Simulation summary

- MoCl₅* → MoCl₄* + Cl* on Mo(110) already carrying 10.7 × 10¹⁴ O adatoms/cm², A = 1.12 nm²: r2SCAN+rVV10//rev-vdW-DF2 (remark: the same calculation in rev-vdW-DF2 missed its lab check on clean surfaces' barriers; the layer rearranges into a higher form than its reference, and a lower one may exist; it may split as it lands; the layer has a lower arrangement that the search missed; further bonds break past the saddle) activation energy from the adsorbed reactant 0.65 eV
- SiFCH₃(ads) → CH₃(ads) + SiF(ads) on Ir(111): optB88-vdW//rev-vdW-DF2 (remark: the same calculation in rev-vdW-DF2 missed its lab check) activation energy from the adsorbed reactant 0.49 eV
- the reaction Ru(Me-amd)(CO)* → Ru(Me-amd)* + CO* on Ru(10-15), Me-amd: N,N'-dimethylacetamidinate: RPBE//rev-vdW-DF2 (remark: the top lies below the separated reactants or products) activation energy from the adsorbed reactant 0.09 eV
- transfer of one O atom from adsorbed cyclo[CH(O)CHCHCHCHCH] to the Rh(111) surface to leave adsorbed C₆H₆: optB88-vdW//rev-vdW-DF2 (remark: the same calculation in rev-vdW-DF2 missed its lab check) activation energy from the adsorbed reactant 0.68 eV